{"formula": "Rh2FeH", "sg": "Immm", "xc": "r²SCAN", "bulk modulus B [GPa]": 199}
{"formula": "Cr2GeN", "sg": "Cmcm", "xc": "r²SCAN", "bulk modulus B [GPa]": 150}
{"formula": "Sn5Mn9Nb4TaTi", "sg": "I-4", "xc": "r²SCAN", "bulk modulus B [GPa]": 116}
{"formula": "MnTiSi4", "sg": "F222", "xc": "r²SCAN", "bulk modulus B [GPa]": 134}